Calculated properties

- MgC2S2O6F6 (R-3): r2SCAN+rVV10 n-type DOS effective mass 1.2 m₀, effective conduction band density of states (300 K) 3.2e+19 per cm³, energy separation between the two lowest conduction bands 0.20 eV, effective mass (holes) 13 m₀, hole DOS effective mass 25 m₀, hole effective density of states (Nv) at room temperature 3.2e+21 per cm³
- Na(H3PO4)(H2PO4) (P2_1/c): r2SCAN n-type DOS effective mass 0.55 m₀, effective conduction band density of states (300 K) 1e+19 per cm³, energy separation between the two lowest conduction bands 1.29 eV, effective mass (holes) 21 m₀, hole DOS effective mass 11 m₀, hole effective density of states (Nv) at room temperature 9.7e+20 per cm³
- Na2B2S5 (Pnma): r2SCAN n-type DOS effective mass 4.9 m₀, effective conduction band density of states (300 K) 2.8e+20 per cm³, energy separation between the two lowest conduction bands 0.00 eV, effective mass (holes) 3.3 m₀, hole DOS effective mass 6.7 m₀, hole effective density of states (Nv) at room temperature 4.4e+20 per cm³
- KUO(PO4) (C2/c): r2SCAN+U n-type DOS effective mass 9.7 m₀, effective conduction band density of states (300 K) 7.6e+20 per cm³, separation between the lowest conduction band and the next one of the same spin 0.00 eV, hole DOS effective mass 24 m₀, hole effective density of states (Nv) at room temperature 3e+21 per cm³, separation of the two highest valence bands in the VBM spin channel 0.10 eV
- WMoTe3Se (P-6m2): r2SCAN+rVV10 n-type DOS effective mass 1.2 m₀, effective conduction band density of states (300 K) 3.3e+19 per cm³, energy separation between the two lowest conduction bands 0.93 eV, effective mass (holes) 0.79 m₀, hole DOS effective mass 1.3 m₀, hole effective density of states (Nv) at room temperature 3.5e+19 per cm³
- CeAgOTe (P4/nmm): r2SCAN n-type DOS effective mass 4.4 m₀, effective conduction band density of states (300 K) 2.3e+20 per cm³, separation between the lowest conduction band and the next one of the same spin 0.01 eV, hole DOS effective mass 27 m₀, hole effective density of states (Nv) at room temperature 3.4e+21 per cm³, separation of the two highest valence bands in the VBM spin channel 0.00 eV
- Rb2MgSnF6 (Fm-3m): r2SCAN n-type DOS effective mass 5.1 m₀, effective conduction band density of states (300 K) 2.9e+20 per cm³, energy separation between the two lowest conduction bands 0.41 eV, effective mass (holes) 4.1 m₀, hole DOS effective mass 14 m₀, hole effective density of states (Nv) at room temperature 1.3e+21 per cm³
- CuAlCl5 (C2/c): r2SCAN+rVV10 n-type DOS effective mass 6.8 m₀, effective conduction band density of states (300 K) 4.5e+20 per cm³, separation between the lowest conduction band and the next one of the same spin 0.00 eV, effective mass (holes) 3.7 m₀, hole DOS effective mass 4.4 m₀, hole effective density of states (Nv) at room temperature 2.3e+20 per cm³
- KGdTe2 (R-3m): r2SCAN+rVV10 n-type DOS effective mass 1.1 m₀, effective conduction band density of states (300 K) 2.8e+19 per cm³, separation between the lowest conduction band and the next one of the same spin 0.02 eV, effective mass (holes) 0.60 m₀, hole DOS effective mass 1.1 m₀, hole effective density of states (Nv) at room temperature 2.8e+19 per cm³
- SrCrO4 (Cmcm): r2SCAN n-type DOS effective mass 1.6 m₀, effective conduction band density of states (300 K) 5.2e+19 per cm³, energy separation between the two lowest conduction bands 0.19 eV, effective mass (holes) 4.2 m₀, hole DOS effective mass 5.4 m₀, hole effective density of states (Nv) at room temperature 3.1e+20 per cm³
- K2PtPu3O12 (P1): r2SCAN n-type DOS effective mass 2.9 m₀, effective conduction band density of states (300 K) 1.3e+20 per cm³, separation between the lowest conduction band and the next one of the same spin 0.16 eV, separation between E_c↑ and E_c↓ 0.20 eV, effective mass (holes) 2.3 m₀, hole DOS effective mass 5.6 m₀
- Ho(OH)3 (P63/m): r2SCAN n-type DOS effective mass 0.57 m₀, effective conduction band density of states (300 K) 1.1e+19 per cm³, energy separation between the two lowest conduction bands 1.90 eV, effective mass (holes) 1.2 m₀, hole DOS effective mass 1.4 m₀, hole effective density of states (Nv) at room temperature 4.2e+19 per cm³
- Ag2VCl5 (Imm2): r2SCAN+U+rVV10 n-type DOS effective mass 13 m₀, effective conduction band density of states (300 K) 1.1e+21 per cm³, separation between the lowest conduction band and the next one of the same spin 1.09 eV, effective mass (holes) 6.0 m₀, hole DOS effective mass 8.3 m₀, hole effective density of states (Nv) at room temperature 6e+20 per cm³
- Mn2Si4O11 (P-1): r2SCAN+U n-type DOS effective mass 5.9 m₀, effective conduction band density of states (300 K) 3.6e+20 per cm³, separation between the lowest conduction band and the next one of the same spin 0.00 eV, separation between E_c↑ and E_c↓ 0.04 eV, effective mass (holes) 19 m₀, hole DOS effective mass 7.0 m₀
- V2Si2O7 (P-1): r2SCAN+U n-type DOS effective mass 17 m₀, effective conduction band density of states (300 K) 1.7e+21 per cm³, separation between the lowest conduction band and the next one of the same spin 0.04 eV, effective mass (holes) 8.7 m₀, hole DOS effective mass 7.0 m₀, hole effective density of states (Nv) at room temperature 4.6e+20 per cm³
- LiFeP2O7 (P2_1): r2SCAN+U n-type DOS effective mass 32 m₀, effective conduction band density of states (300 K) 4.6e+21 per cm³, separation between the lowest conduction band and the next one of the same spin 0.00 eV, effective mass (holes) 14 m₀, hole DOS effective mass 17 m₀, hole effective density of states (Nv) at room temperature 1.7e+21 per cm³
- Li2ZnGe (F-43m): r2SCAN n-type DOS effective mass 0.95 m₀, effective conduction band density of states (300 K) 2.3e+19 per cm³, energy separation between the two lowest conduction bands 0.60 eV, effective mass (holes) 0.14 m₀, hole DOS effective mass 1.0 m₀, hole effective density of states (Nv) at room temperature 2.7e+19 per cm³
- Ca2TaVO6 (P-1): r2SCAN+U n-type DOS effective mass 2.2 m₀, effective conduction band density of states (300 K) 8.3e+19 per cm³, separation between the lowest conduction band and the next one of the same spin 0.83 eV, effective mass (holes) 8.1 m₀, hole DOS effective mass 12 m₀, hole effective density of states (Nv) at room temperature 1e+21 per cm³
- Rb2Te2O7 (Pbam): r2SCAN n-type DOS effective mass 0.54 m₀, effective conduction band density of states (300 K) 9.9e+18 per cm³, energy separation between the two lowest conduction bands 0.22 eV, effective mass (holes) 2.7 m₀, hole DOS effective mass 5.4 m₀, hole effective density of states (Nv) at room temperature 3.1e+20 per cm³
- Ba4TiP4 (P4_2/nmc): r2SCAN+rVV10 n-type DOS effective mass 0.99 m₀, effective conduction band density of states (300 K) 2.5e+19 per cm³, energy separation between the two lowest conduction bands 0.14 eV, effective mass (holes) 0.83 m₀, hole DOS effective mass 1.9 m₀, hole effective density of states (Nv) at room temperature 6.4e+19 per cm³
- α-Y2NCl3: r2SCAN n-type DOS effective mass 1.3 m₀, effective conduction band density of states (300 K) 3.9e+19 per cm³, energy separation between the two lowest conduction bands 0.13 eV, effective mass (holes) 3.0 m₀, hole DOS effective mass 6.7 m₀, hole effective density of states (Nv) at room temperature 4.4e+20 per cm³
- Cs2AgBiBr6 (Fm-3m): r2SCAN+rVV10 n-type DOS effective mass 0.75 m₀, effective conduction band density of states (300 K) 1.6e+19 per cm³, energy separation between the two lowest conduction bands 2.06 eV, effective mass (holes) 0.41 m₀, hole DOS effective mass 1.1 m₀, hole effective density of states (Nv) at room temperature 2.8e+19 per cm³
- C12H21NO (P21): r2SCAN+rVV10 n-type DOS effective mass 3.5 m₀, effective conduction band density of states (300 K) 1.7e+20 per cm³, energy separation between the two lowest conduction bands 0.18 eV, effective mass (holes) 6.1 m₀, hole DOS effective mass 7.4 m₀, hole effective density of states (Nv) at room temperature 5.1e+20 per cm³
- CuWO4 (P-1): r2SCAN n-type DOS effective mass 8.7 m₀, effective conduction band density of states (300 K) 6.4e+20 per cm³, separation between the lowest conduction band and the next one of the same spin 0.02 eV, effective mass (holes) 4.9 m₀, hole DOS effective mass 5.9 m₀, hole effective density of states (Nv) at room temperature 3.6e+20 per cm³
- Eu3Sb5O12 (I-43m): r2SCAN n-type DOS effective mass 7.1 m₀, effective conduction band density of states (300 K) 4.7e+20 per cm³, separation between the lowest conduction band and the next one of the same spin 0.00 eV, separation between E_c↑ and E_c↓ 3.31 eV, effective mass (holes) 7.3 m₀, hole DOS effective mass 8.3 m₀
- C11H4O3S2 (P2_1): r2SCAN+rVV10 n-type DOS effective mass 2.5 m₀, effective conduction band density of states (300 K) 1e+20 per cm³, energy separation between the two lowest conduction bands 0.01 eV, effective mass (holes) 2.3 m₀, hole DOS effective mass 3.2 m₀, hole effective density of states (Nv) at room temperature 1.4e+20 per cm³
- RbK3(SeO4)2 (P-3m1): r2SCAN n-type DOS effective mass 0.53 m₀, effective conduction band density of states (300 K) 9.8e+18 per cm³, energy separation between the two lowest conduction bands 1.39 eV, effective mass (holes) 13 m₀, hole DOS effective mass 15 m₀, hole effective density of states (Nv) at room temperature 1.5e+21 per cm³
- Na2Cu3(SeO3)4·4H2O (P2_1/c): r2SCAN n-type DOS effective mass 14 m₀, effective conduction band density of states (300 K) 1.3e+21 per cm³, separation between the lowest conduction band and the next one of the same spin 0.00 eV, effective mass (holes) 38 m₀, hole DOS effective mass 13 m₀, hole effective density of states (Nv) at room temperature 1.2e+21 per cm³
- Ag3CuS2 (R-3m): r2SCAN+rVV10 n-type DOS effective mass 0.42 m₀, effective conduction band density of states (300 K) 6.7e+18 per cm³, energy separation between the two lowest conduction bands 0.41 eV, effective mass (holes) 0.75 m₀, hole DOS effective mass 2.2 m₀, hole effective density of states (Nv) at room temperature 8.2e+19 per cm³
- Bi4(BO3)4(O2) (P-1): r2SCAN n-type DOS effective mass 1.1 m₀, effective conduction band density of states (300 K) 2.9e+19 per cm³, separation between the lowest conduction band and the next one of the same spin 0.32 eV, separation between E_c↑ and E_c↓ 2.93 eV, effective mass (holes) 1.7 m₀, hole DOS effective mass 2.2 m₀
- Rb2Ga2O(BO3)2 (P2_1/c): r2SCAN n-type DOS effective mass 0.49 m₀, effective conduction band density of states (300 K) 8.6e+18 per cm³, energy separation between the two lowest conduction bands 1.07 eV, effective mass (holes) 20 m₀, hole DOS effective mass 9.6 m₀, hole effective density of states (Nv) at room temperature 7.5e+20 per cm³
- perovskite CuSeO3: r2SCAN n-type DOS effective mass 1.2 m₀, effective conduction band density of states (300 K) 3.2e+19 per cm³, separation between the lowest conduction band and the next one of the same spin 0.11 eV, separation between E_c↑ and E_c↓ 3.17 eV, effective mass (holes) 2.8 m₀, hole DOS effective mass 4.5 m₀